GGA-PBEsol predicts that trigonal GeSi<sub>5</sub>C<sub>6</sub> (No. 156) (ε_[11-20] = +1.5%, uniaxial) has a lattice constant a of 3.106 Å, a lattice constant c of 15.22 Å, a density of 3.690 g/cm³, a mean distance to the nearest neighbour of 1.893 Å, a shortest distance from C to its first shell of neighbours of 1.885 Å and a longest distance from C to its first shell of neighbours of 1.985 Å.
GGA-PBE predicts that LaScAl2O6 (P4/mmm) has a lattice constant a of 3.727 Å, a lattice constant c of 7.445 Å, a density of 5.361 g/cm³ and a mean distance to the nearest neighbour of 1.998 Å.
GGA-PBE predicts that ZnSnO3 (R32) (-1.2% biaxial strain in the (0001) plane) has a lattice constant a of 5.282 Å, a lattice constant c of 14.57 Å, a density of 6.570 g/cm³, a mean distance to the nearest neighbour of 2.045 Å, a shortest distance from Zn to its first shell of neighbours of 2.035 Å and a longest distance from Zn to its first shell of neighbours of 2.035 Å.
GGA-PBE predicts that monoclinic RhCu<sub>2</sub>Al<sub>6</sub> (No. 12) has a lattice constant a of 8.179 Å, a lattice constant b of 5.942 Å, a lattice constant c of 6.598 Å, a density of 4.355 g/cm³, a mean distance to the nearest neighbour of 2.508 Å and a β of the conventional cell of 111.2 °.
GGA-PBEsol predicts that cubic strontium nickel molybdate has a lattice constant a of 7.814 Å, a density of 5.930 g/cm³, a mean distance to the nearest neighbour of 2.089 Å, a shortest distance from Sr to its first shell of neighbours of 2.763 Å and a longest distance from Sr to its first shell of neighbours of 2.763 Å.
GGA-PBEsol gives InSc4N5 (I4/m) a lattice constant a of 7.130 Å, a lattice constant c of 4.496 Å, a density of 5.299 g/cm³ and a mean distance to the nearest neighbour of 2.188 Å.
GGA-PBEsol gives an atomically thin sheet of ordered W<sub>0.5</sub>Mo<sub>0.5</sub>Se<sub>2</sub> (uniaxially strained by +2.4% along a shortest lattice vector) a lattice constant a of 3.350 Å, a lattice constant b of 5.639 Å, a mean distance to the nearest neighbour of 2.515 Å, a height between the outermost atoms of 3.316 Å, a shortest distance from W to its first shell of neighbours of 2.513 Å and a longest distance from W to its first shell of neighbours of 2.535 Å.
GGA-PBE gives CoNi2Al2 (I4/mmm) a lattice constant a of 2.830 Å, a lattice constant c of 14.54 Å, a density of 6.570 g/cm³ and a mean distance to the nearest neighbour of 2.451 Å.
In experiments on HgAl2Te4 (I-4), a = 6.004, c = 12.11 Å (defect chalcopyrite, 298 K, structure assignment marked uncertain) and the density is 5.81 g/cm³ (defect chalcopyrite, structure assignment uncertain). GGA-PBEsol gives tetragonal HgAl<sub>2</sub>Te<sub>4</sub> (No. 82) a lattice constant a of 6.122 Å, a lattice constant c of 11.79 Å, a density of 5.749 g/cm³, a mean distance to the nearest neighbour of 2.661 Å, a shortest distance from Te to its first shell of neighbours of 2.633 Å and a longest distance from Te to its first shell of neighbours of 2.820 Å.
r²SCAN gives orthorhombic Ru<sub>11</sub>Rh (No. 38) a lattice constant a of 8.529 Å, a lattice constant b of 2.702 Å, a lattice constant c of 14.06 Å, a density of 12.45 g/cm³, a mean distance to the nearest neighbour of 2.632 Å and a shortest distance from Rh to its first shell of neighbours of 2.660 Å.
rev-vdW-DF2 gives orthorhombic Bi<sub>2</sub>CoAlO<sub>6</sub> (No. 25) (ε<sub>biax</sub> = -2.4% in the (001) plane) (remark: not the ground state) a lattice constant a of 3.593 Å, a lattice constant b of 7.204 Å, a lattice constant c of 4.810 Å, a density of 8.001 g/cm³, a mean distance to the nearest neighbour of 1.921 Å and a shortest distance from Bi to its first shell of neighbours of 2.266 Å.
GGA-PBEsol gives monoclinic Ga<sub>2</sub>Al<sub>5</sub>As<sub>7</sub> (No. 5) (ε<sub>biax</sub> = +1.5% in the (100) plane) a lattice constant a of 12.57 Å, a lattice constant b of 5.766 Å, a lattice constant c of 9.129 Å, a density of 4.057 g/cm³, a mean distance to the nearest neighbour of 2.471 Å and a shortest distance from Ga to its first shell of neighbours of 2.477 Å.
PBE+D3(BJ) gives orthorhombic ordered MoS<sub>1.5</sub>Te<sub>0.5</sub> (No. 44) (ε<sub>biax</sub> = +2.25% in the (010) plane) a lattice constant a of 3.306 Å, a lattice constant b of 25.17 Å, a lattice constant c of 5.691 Å, a density of 5.830 g/cm³, a mean distance to the nearest neighbour of 2.465 Å and a shortest distance from Te to its first shell of neighbours of 2.698 Å.
In experiments on unstrained Al3Ni2 (P-3m1), the density is 4.787 g/cm³ (X-ray). GGA-PBE gives rhombohedral Al<sub>3</sub>Ni<sub>2</sub> (No. 166) (ε_[0001] = +1%, uniaxial) a lattice constant a of 2.765 Å, a lattice constant c of 31.26 Å, a density of 4.774 g/cm³, a mean distance to the nearest neighbour of 2.506 Å, a shortest distance from Al to its first shell of neighbours of 2.441 Å and a longest distance from Al to its first shell of neighbours of 2.860 Å.
GGA-PBE gives orthorhombic Ag<sub>2</sub>Cd (No. 71) (ε<sub>biax</sub> = +2.4% in the (001) plane) a lattice constant a of 3.121 Å, a lattice constant b of 4.241 Å, a lattice constant c of 8.786 Å, a density of 9.371 g/cm³, a mean distance to the nearest neighbour of 2.920 Å and a shortest distance from Cd to its first shell of neighbours of 2.920 Å.
In experiments on MgSc2S4 (Fd-3m), a = 10.63 Å (spinel). GGA-PBEsol gives cubic magnesium scandium sulfide (MgSc<sub>2</sub>S<sub>4</sub>) (No. 227) a lattice constant a of 10.58 Å, a density of 2.717 g/cm³, a mean distance to the nearest neighbour of 2.474 Å, a shortest distance from Mg to its first shell of neighbours of 2.437 Å and a longest distance from Mg to its first shell of neighbours of 2.437 Å.